DFT results

Formula; Symmetry; Functional; Result
YScCmSbO7; Imma; r²SCAN; "2p-projected electron count per O site in the occupied bands 5.0; VBM-referenced center of mass of the occupied O 2p partial DOS -3.10 eV"
tetragonal Li2MnS4Si; I-4; r²SCAN; "3d-projected electron count per Mn site in the occupied bands 5.3; VBM-referenced center of mass of the occupied Mn 3d partial DOS -2.14 eV; 3p-projected electron count per Si site in the occupied bands 2.2; 3p-projected electron count per S site in the occupied bands 5.0; VBM-referenced center of mass of the occupied S 3p partial DOS -2.38 eV"
ScZrNS; R3m; r²SCAN; "3p-projected electron count per S site in the occupied bands 4.7; DOS-weighted average of E − EF over occupied S 3p states -5.15 eV"
rhombohedral Ba2RhSn; R3m; r2SCAN+rVV10; "5p-projected electron count per Ba site in the occupied bands 6.0; DOS-weighted average of E − EF over occupied Ba 5p states -14.09 eV; 4d-projected electron count per Rh site in the occupied bands 8.7; DOS-weighted average of E − EF over occupied Rh 4d states -1.90 eV; 5s-projected electron count per Sn site in the occupied bands 1.6; DOS-weighted average of E − EF over occupied Sn 5s states -7.39 eV"
monoclinic HSe2Te; C2/m; r2SCAN+rVV10; "1s-projected electron count per H site in the occupied bands 0.6; DOS-weighted average of E − EF over occupied H 1s states -5.64 eV; 5s-projected electron count per Te site in the occupied bands 1.9; DOS-weighted average of E − EF over occupied Te 5s states -11.84 eV; 5p-projected electron count per Te site in the occupied bands 3.5; DOS-weighted average of E − EF over occupied Te 5p states -4.25 eV"
tetragonal AgAu2Ga; P4/mmm; r²SCAN; "5d-projected electron count per Au site in the occupied bands 9.7; DOS-weighted average of E − EF over occupied Au 5d states -4.79 eV; 4d-projected electron count per Ag site in the occupied bands 9.8; DOS-weighted average of E − EF over occupied Ag 4d states -4.89 eV; 4s-projected electron count per Ga site in the occupied bands 1.4; DOS-weighted average of E − EF over occupied Ga 4s states -6.50 eV"
trigonal CdCs3F9Hg2; P-3m1; r²SCAN; "2p-projected electron count per F site in the occupied bands 5.8; VBM-referenced center of mass of the occupied F 2p partial DOS -2.43 eV"
monoclinic GePtSe4; C2/m; r2SCAN+rVV10; "5d-projected electron count per Pt site in the occupied bands 8.4; VBM-referenced center of mass of the occupied Pt 5d partial DOS -4.29 eV; 4s-projected electron count per Ge site in the occupied bands 1.4; VBM-referenced center of mass of the occupied Ge 4s partial DOS -9.14 eV; 4p-projected electron count per Ge site in the occupied bands 2.3; 4p-projected electron count per Se site in the occupied bands 4.3"
monoclinic Ca2InSn; P21/m; r²SCAN; "5p-projected electron count per Sn site in the occupied bands 3.7; DOS-weighted average of E − EF over occupied Sn 5p states -1.81 eV"
orthorhombic FeIr5Rh6; Immm; r²SCAN; "3d-projected electron count per Fe site in the occupied bands 6.4; DOS-weighted average of E − EF over occupied Fe 3d states -3.66 eV; 4d-projected electron count per Rh site in the occupied bands 8.2; DOS-weighted average of E − EF over occupied Rh 4d states -3.33 eV; 5d-projected electron count per Ir site in the occupied bands 7.8; DOS-weighted average of E − EF over occupied Ir 5d states -3.66 eV"
RbTl2ScF6; P21/c; r²SCAN; "4p-projected electron count per Rb site in the occupied bands 5.9; VBM-referenced center of mass of the occupied Rb 4p partial DOS -7.89 eV; 6s-projected electron count per Tl site in the occupied bands 1.9; VBM-referenced center of mass of the occupied Tl 6s partial DOS -1.76 eV; 6p-projected electron count per Tl site in the occupied bands 0.4; VBM-referenced center of mass of the occupied Tl 6p partial DOS -2.44 eV"
tetragonal As4Ni4Ti3; I-42m; r²SCAN; "4p-projected electron count per As site in the occupied bands 4.0; VBM-referenced center of mass of the occupied As 4p partial DOS -3.60 eV"
trigonal MnS14Sn2Y6; P3; r²SCAN; "4d-projected electron count per Y site in the occupied bands 1.7; 3d-projected electron count per Mn site in the occupied bands 5.3; VBM-referenced center of mass of the occupied Mn 3d partial DOS -2.56 eV; 5s-projected electron count per Sn site in the occupied bands 1.2; VBM-referenced center of mass of the occupied Sn 5s partial DOS -8.92 eV; 5p-projected electron count per Sn site in the occupied bands 1.9"
orthorhombic Co5Ga3Ge2; Cmcm; r²SCAN; "3d-projected electron count per Co site in the occupied bands 7.9; DOS-weighted average of E − EF over occupied Co 3d states -2.07 eV; 4s-projected electron count per Ga site in the occupied bands 1.1; DOS-weighted average of E − EF over occupied Ga 4s states -7.07 eV; 4p-projected electron count per Ga site in the occupied bands 2.3; DOS-weighted average of E − EF over occupied Ga 4p states -4.16 eV"
orthorhombic Li3Rh2Zn; Fddd; r²SCAN; "4d-projected electron count per Rh site in the occupied bands 8.7; DOS-weighted average of E − EF over occupied Rh 4d states -2.18 eV; 3d-projected electron count per Zn site in the occupied bands 10; DOS-weighted average of E − EF over occupied Zn 3d states -7.21 eV"
tetragonal AlCu3La2Zn4; P-4m2; r²SCAN; "5d-projected electron count per La site in the occupied bands 2.6; DOS-weighted average of E − EF over occupied La 5d states -2.13 eV; 4f-projected electron count per La site in the occupied bands 0.2; DOS-weighted average of E − EF over occupied La 4f states -1.53 eV; 3d-projected electron count per Cu site in the occupied bands 9.8; DOS-weighted average of E − EF over occupied Cu 3d states -3.11 eV"